With r2SCAN, we obtain for PdNi₃Zr₃As₄ (space group #6) an E_form of -0.9 eV/atom. With r2SCAN+rVV10, we obtain for PuCdK₂S₄ (space group #10) an E_form of -1.5 eV/atom. Calculations on Bi₃La₃O₁₁ (space group #201) with r2SCAN yield an E_form of -2.2 eV/atom. Calculations on Sn₂Ag₂Sr (space group #139) with r2SCAN yield an E_form of -0.3 eV/atom. Calculations on AuRhBa₂N (space group #123) with r2SCAN+rVV10 yield an E_form of -0.7 eV/atom. Calculations on Cu3RuO6 (space group R-3) with r2SCAN yield an E_form of -0.8 eV/atom. Calculations on BaAu2SnSe4 (space group I222) with r2SCAN+rVV10 yield an E_form of -0.8 eV/atom. With r2SCAN, we obtain for Mn₄MoTi₃ (space group #123) an E_form of -0.1 eV/atom.